Crystal  Space group  System  Theory  Remark  ²⁷Al Fermi contact coupling A_iso [MHz]  Axial part b of the aluminum-27 hyperfine interaction (A∥ = A_iso + 2b) [MHz]
sapphire (Al2O3)  -  complex formed by carbon on the aluminum site and zinc on the aluminum site, charge +2, spin 1, about C1 symmetry, nucleus: Al with 6 O at 1.79 to 2.00 Å, 3.32 Å from the atom with the most spin  HSE06  the isotropic part lacks core polarization  -14.1  0.63
wurtzite AlN  P63mc  Hf on Al's site next to a vacancy of Al, charge 0, spin 1, about Cs symmetry, nucleus: Al with 4 N at 1.87 to 1.89 Å, 1.89 Å from the atom with the most spin, mean of 2 alike  r2SCAN on HSE06 geometries  the isotropic part lacks core polarization  -13.3  0.55